{"compound": "the gas-phase reaction In(OMe)3 + HF → InF(OMe)2 + MeOH", "method": "ωB97M-V//PBE0-D3(BJ)", "remark": "not checked against measurements", "Gibbs energy of reaction at 700 K and 1 bar [kJ/mol]": -60}